DFT results

gas-phase dissociative electron attachment e⁻ + Ge(OEt) → Ge + OEt⁻; ωB97M-V//ωB97X-D3(BJ) (remark: not checked against measurements; an atom's spin-orbit lowering may be too small); thermochemical reaction threshold ΔE(0 K) 2.06 eV
gaseous FeBr(CO)2, name: bromodicarbonyliron; ωB97X-D3(BJ) (remark: a ground state's spin is unsure); Hirshfeld charge of the iron atom 0.18 e; Hirshfeld charge of the bromine atom -0.31 e; Hirshfeld charge per carbonyl ligand 0.06 e; unpaired spin population on iron from Hirshfeld analysis 2.91; unpaired spin population on bromine from Hirshfeld analysis 0.12; net spin population on each carbon monoxide ligand by Hirshfeld partitioning -0.01
the aqueous oxidation of the Si-H bond of Si-H at a corner of a ten-atom cage cut from silicon and capped with H, as on a (111) face (a cluster model of silicon) by HO2⁻, 3 further explicit waters, etchant at 1 mol/L, multistep oxidation; ωB97M-V/SMD//B3LYP-D4 (remark: this method missed its lab check; probably too high, as this functional overestimates saddles with a long O-O bond); Δ‡G at 25 °C (greatest increase from the reactants or any preceding local minimum) 86.9 kJ/mol; per-bond log10 TST rate (rate in s⁻¹) for 1 M etchant at T = 25 °C -2.4; dilute-limit log k at 25 °C (k = second-order Eyring rate constant per bond in M⁻¹ s⁻¹) -2.4
amorphous In-Ga-Zn oxide (In:Ga:Zn = 4:2:3), O atom (bonded to 4 In at 2.11 to 2.29 Å), defect-free, quenched sample 5; r2SCAN (remark: such values missed their lab check; a learned potential made the glass); NQCC C_Q for ¹⁷O -2.17 MHz; quadrupole asymmetry parameter η 0.52